First-principles data

Formula & Space group & System & Method & Remark & Result \\
\hline
ordered Si₀.₂₅Ge₀.₇₅ & P4̄m2, #115 & - & Tersoff (force field) & - & volume 22 Å³/atom \\
CdPbSeTe & P3m1 & (11-20) surface, 11.6 Å film & optB88-vdW & doubtful: it includes the strain energy of another functional's geometry & specific surface energy 0.3 J/m² \\